First-principles data

At the r2SCAN+rVV10 level, the reaction aniline → NHPh* + H* (by N-H scission) on bare Cu(111) slab (surface cell area 0.88 nm²) shows a d_TS(N–H) of the bond cleaved in the reaction of 1.62 Å, a lower bound on the saddle-point imaginary frequency of 1073 cm-1 and a ZPE contribution to the energy of the transition state measured from the separated reactants of -0.26 eV.
At the PBEsol ΔSCF on r2SCAN+rVV10 geometries level, a surface Mo atom (bonded to O, H and 10 Mo; 1.2 Å below the adsorbate-free surface's top heavy atom; one of 2 alike) beside adsorbed atomic H on half-monolayer (2×1) phase of O in triply coordinated sites on Mo(110) (surface coverage 0.89 nm⁻²) shows an E_B(Mo 3d5/2) (E_F = 0, calibrated to one experimental line) of 228.00 eV and a Mo 3d5/2 chemical shift referenced to the substrate's own Mo 3d5/2 line of 0.11 eV.